[DFT (r2SCAN)] zinc-blende ZnS (F-43m), interstitial Au (remark: this charge state isn't settled): Bader charge of the Au atom (defect charge +1) = 0.01 e, Bader charge of the Au atom (defect charge -1) = 0.02 e
[r2SCAN+rVV10] Al4Sb3As (P-43m), Au on Al's site, an ordered alloy: Bader charge of the Au atom (defect charge +1) = -0.42 e, Bader charge of the Au atom (defect charge -1) = -0.48 e, Bader charge of the Au atom (defect charge -2) = -0.50 e